Calculated properties

## otherwise passivated Si(110):H surface, reaction Ga(CH3)2* + H* → GaCH3* + CH4(g) (elimination from an adsorbed fragment; the group's CH3 leaves with the other site's H, and its Ga atom bonds to that site) at two bonded surface atoms (Si-Ga(CH3)2 and Si-H), simulation cell of area 1.25 nm²
HSE06-D3(BJ)//r²SCAN+rVV10 results
remark: its k-points omit Γ, so the gap may be too wide
theoretical pre-reaction bandgap of the thin slab with surface states included: 2.48 eV
E_HOMO (slab, vs. vacuum, before reaction): -5.36 eV
slab LUMO energy relative to vacuum before the reaction step: -2.88 eV
theoretical thin-slab E_g at the TS including surface states: 2.27 eV
theoretical thin-slab band gap with surface states for the product surface after any gaseous product has desorbed: 2.27 eV
ε_HOMO of the product slab relative to the vacuum level after removal of any volatile product: -4.95 eV